Calculated properties

At the r2SCAN meta-GGA level, an O atom (bonded to 2 Ga and 1 Zn; 3.49 Å from the defect) at interstitial H (charge +1; as a hydroxyl; nearest metals Zn at 2.5 Å, In at 2.5 Å, Ga at 2.5 Å, Zn at 2.6 Å and In at 2.7 Å) in amorphous phase of In-Ga-Zn-O with 1:3:2 cation stoichiometry (remark: not checked against measurements; a learned potential made the glass; without the cell's charged background, about 0.2 eV higher per unit of positive charge; with the core hole its sign may differ) shows an O 1s binding energy shift without final-state effects, relative to the O average in the defect-free film of 0.23 eV and an O 1s binding energy shift in the initial-state approximation, relative to the same atom without the defect of 0.21 eV. According to HSE06-D3(BJ)//r2SCAN+rVV10, a neutral P atom on Si's site in hydrogen-terminated Si(001)-2×1 surface (cell cross-section 2.36 nm² parallel to the surface) (remark: r2SCAN+rVV10 missed its lab check; its electronic state is in doubt) has an E(layer 6) − E(layer 9) of 0.01 eV and a segregation energy from the ninth atomic layer to the top atomic layer, with that site's H gone to the gas as ½ H2 (negative if favourable) of -0.79 eV. At the B3LYP-D4/C-PCM level, the second intermediate in the aqueous cleavage of the Si-N bond of Si(NHSiH3)2(NH2)-NH2 (a cluster model of silicon nitride) by acid hydrolysis with H3O⁺ (3 further explicit waters, etchant at 1 mol/L, associative path; at this point: adduct) shows a length of the Si–N bond to the leaving group of 1.756 Å, a d(Si–O) of the new bond of 1.808 Å and an angle θ between the newly formed bond and the bond to the leaving group (LG) of 90 °. According to B3LYP-D4/C-PCM, the first intermediate in the aqueous cleavage of the Sn-O bond of Sn(OH)3-OZn(OH)(H2O)2 (a cluster model of an oxide of In, Ga, Zn or Sn, such as IGZO or ITO) by HF with H3O⁺ (3 further explicit waters, etchant at 1 mol/L, its parts already together, a path on which the metal first binds the new group; at this point: with the bond whole and a new group other than water on the metal) has a length of the Sn–O bond to the leaving group of 2.120 Å, a d(Sn–F) of the new bond of 2.016 Å and an angle θ between the newly formed bond and the bond to the leaving group (LG) of 170 °. According to rev-vdW-DF2, the reaction Rh(acac)3* → Rh(CH3C(O)CHC(CH2)O)(acac)2* + H* on Rh(111) precovered with 7.6 H per nm² (1.57 nm² cell, acac: acetylacetonate) has a dTS(C-H), breaking bond of 1.50 Å, an imaginary frequency of the transition state (magnitude, rigid slab) of 884 cm⁻¹, a q_Bader(ads) at the TS of -0.66 e and a change in forward activation energy on including zero-point energy of -0.14 eV. According to r2SCAN meta-GGA, tetragonal P42/nmc Hf0.5Zr0.5O2 with Ti substituting 18.8% of the cations (0 GPa, Hf13Zr13Ti6O64 quasirandom supercell, single configuration) (remark: the same calculation in r2SCAN+rVV10 missed its lab check; the tetragonal cell is distorted, and is tetragonal only on average) has an energy above the polar orthorhombic phase (Pca2_1) of 6.1 meV per formula unit. At the HSE06 + Boltzmann transport with a constant mean free path level, AuPb3 [I-42m, No. 121] (r2SCAN lattice parameters and atomic positions) (remark: the same calculation in r2SCAN missed its lab check; a component's sign depends on the scattering that is assumed) shows an initial slope dρ_H/dB of the ordinary Hall resistivity for B ∥ a at 295 K (negative if electron-like) of 0.759 ×10⁻¹⁰ m³/C, a normal Hall coefficient at 295 K in a weak magnetic field parallel to c (negative for n-type conduction) of -0.487 ×10⁻¹⁰ m³/C and an ordinary ⟨RH⟩ (295 K, B → 0, orientation average) of 0.344 ×10⁻¹⁰ m³/C. At the LAK on r2SCAN geometries level, an H atom (of a hydroxyl; nearest O at 0.995 and 1.74 Å; its O has In at 2.20 Å (which has 6 O), In at 2.23 Å (6 O), In at 2.29 Å (6 O)) at interstitial H (charge +1; as a hydroxyl; nearest metals In at 2.6 Å, In at 2.7 Å, In at 2.7 Å, In at 2.8 Å and In at 3.0 Å) in amorphous In-Zn oxide (In:Zn = 5:1) (remark: such values missed their lab check, which had only other elements; a learned potential made the glass) shows a ²H NMR quadrupolar coupling parameter C_Q of 0.203 MHz and an EFG asymmetry parameter η of 0.05. According to binary-encounter-Bethe (BEB) theory on Hartree-Fock orbitals with an ωB97M-V threshold, gaseous Si(OMe)2(OEt) (name: ethoxodimethoxosilicon) (remark: not checked against measurements) has a maximum total ionisation cross section by electron impact of 17.7 Å² and an electron impact energy at maximum σ_ion of 83 eV. According to HISS, an O vacancy with an extra SH near the interface between amorphous InGaZnO4 and its amorphous SiO2 overlayer (structural model 2) (at a depth of 0.5 Å in amorphous InGaZnO4 from interface 1) (remark: one site in one model; includes a wider rearrangement of the stack; a lower structure may be missing; the passivant doesn't stay bonded at the defect; not checked against measurements) has a passivation reaction energy (negative if exothermic) exchanging atoms with orthorhombic S8 and H2 molecules (Fermi level at mid-gap of amorphous InGaZnO4) of -1.39 eV and a reaction energy of passivation by H2S with release of 1/2 H2, Fermi level at midgap of amorphous InGaZnO4 (negative = exothermic) of -0.89 eV. According to r2SCAN+rVV10//rev-vdW-DF2, the reaction Al(C2H5)(acac)* → Al(C2H5)* + acac* on Al/Ir-terminated IrAl(110) (acac: acetylacetonate) (remark: this method puts whole depositions too far uphill) has a ΔE_rxn (species adsorbed separately) of 0.91 eV. At the LAK on r2SCAN geometries level, an H atom (of a hydroxyl; nearest O at 0.975 and 2.01 Å; its O has Ga at 1.90 Å (which has 4 O), In at 2.26 Å (5 O)) at interstitial H (charge -1; as a hydroxyl; nearest metals Ga at 2.3 Å, Ga at 2.8 Å, In at 2.9 Å, Zn at 2.9 Å and In at 3.3 Å) in amorphous phase of In-Ga-Zn-O with 2:2:1 cation stoichiometry (remark: such values missed their lab check, which had only other elements; a learned potential made the glass; metals trap two of the electrons, and in HSE06 such forms are almost never as stable as charge +1; includes a lasting rearrangement of the glass) shows a ²H NMR quadrupolar coupling parameter C_Q of 0.271 MHz and an EFG asymmetry parameter η of 0.10. At the DD-RSH-CAM level, Sb at the Ga position in beta-gallium sesquioxide [C2/m, No. 12] (at the 4i position with 6 O nearest neighbours at 2.00 Å on average) (remark: the host's gap may be too wide) shows a transition level (0/+2) above Ev of 4.79 eV and a transition level (0/+2) below Ec of 0.95 eV. At the r2SCAN+rVV10//rev-vdW-DF2 level, surface-bound NH on the (111) facet of platinum (1.29 nm² of surface per periodic cell) (remark: the surface itself rearranges) shows an average formation energy per adsorbate with respect to NH3 and H2 gases, 9.3 adsorbates/nm² of 0.96 eV and an average formation energy per adsorbate with respect to NH3 and H2 gases, 11.7 adsorbates/nm² of 1.19 eV. At the B2GP-PLYP-D3(BJ)//ωB97X-D3(BJ) level, YCl⁺ formation from gas-phase YOCl (e⁻ + YOCl → YCl⁺ + O + 2e⁻) (remark: not checked against measurements) shows a reaction threshold energy from thermochemistry at 0 K of 13.10 eV. According to DFT-LDA, a rocksalt MgO/BeO (110) superlattice (1 and 1 cation planes in turn, stress-free, space group P21, pseudocubic axes a ≤ b, single domain at 0 K and fixed strain) (remark: not checked against measurements; the rock-salt cell is probably only metastable; r2SCAN+rVV10 misses the rise in permittivity seen in real (Be,Mg)O films) has a lowest principal static dielectric constant of 6.82, an intermediate principal static relative permittivity of 8.05 and a static relative permittivity εr (maximum principal value) of 8.21.